We ran ωB97M-V/SMD//B3LYP-D4 with no outer waters on Hg(C3H4N2)(OH)(H2O)⁺ (aq) (T-shaped, singlet, ligand bound by 1 ring N, protonated at ring N; ligand, in any protonation state: imidazole) and found that its intrinsic atomic orbital charge on Hg is 1.34 e, its intrinsic atomic orbital charge on the imidazole ligand is 0.28 e, its intrinsic atomic orbital charge on the hydroxide ligand is -0.65 e, its intrinsic atomic orbital charge on the water ligand is 0.02 e and its intrinsic atomic orbital charge on the most positive H is 0.420 e.